DFT results

1. In2SSe2 (C2/m, no. 12): optB88-vdW (remark: doubtful: it includes the strain energy of another functional's geometry) formation energy -0.54 eV per atom
2. PtHfSi (Pnma, no. 62): PBEsol formation energy -1.18 eV per atom
3. Al2B3N4Sb (Imm2, no. 44): r²SCAN (remark: doubtful) formation energy -0.46 eV per atom
4. ZrAl2N2 (R-3m, no. 166): HSE06+D3(BJ) formation energy -1.16 eV per atom
5. HgCuAuSiS4 (I-4, no. 82): r²SCAN formation energy -0.38 eV per atom
6. AgSr2As (R-3m, no. 166): PBEsol+D3(BJ) formation energy -0.59 eV per atom
7. Cd2NaRbP2 (P4mm, no. 99): optB88-vdW formation energy -0.34 eV per atom
8. Ag5Eu (F-43m, no. 216): PBEsol formation energy -0.18 eV per atom
9. InGaAs2 (I-42d): r²SCAN formation energy -0.42 eV per atom
10. SnCaO2 (Pmmn, no. 59): SevenNet-0 (machine-learned potential) formation energy -2.08 eV per atom
11. Au2Sn (I4/mmm): MACE-MPA-0 (machine-learned potential) formation energy -0.10 eV per atom
12. Al4NP3 (Cm, no. 8): PBEsol formation energy -0.63 eV per atom
13. TlLiI2 (Cmcm, no. 63): r²SCAN+rVV10+SOC formation energy -1.17 eV per atom
14. CoZrSi2 (R-3m, no. 166): PET-OMat-S (machine-learned potential) formation energy -0.73 eV per atom
15. Ga3In3Sb2As4 (Cm, no. 8): r²SCAN+D3(BJ)-ATM formation energy -0.29 eV per atom
16. Co2SiGe3 (Pn-3m, no. 224): LAK (remark: doubtful: it includes the strain energy of another functional's geometry) formation energy 0.11 eV per atom
17. Bi3AlIn2 (Cm, no. 8): PBEsol formation energy 0.07 eV per atom
18. Bi4As2Se3S (Cm, no. 8): MS2 (remark: doubtful: it includes the strain energy of another functional's geometry) formation energy -0.21 eV per atom
19. Si3C (P63mc, no. 186): LDA formation energy 0.29 eV per atom
20. Nb2Pd3 (Immm): vdW-DF2 formation energy -0.29 eV per atom
21. TiHfSi (Ima2, no. 46): PET-OMat-S (machine-learned potential) formation energy -0.69 eV per atom
22. KRbO (F-43m, no. 216): HSE06 formation energy -0.93 eV per atom
23. SnPb2MgSe4 (C2/m, no. 12): AM05 (remark: doubtful: it includes the strain energy of another functional's geometry) formation energy -0.65 eV per atom
24. LaNiCuZn (R3m): PBEsol formation energy -0.28 eV per atom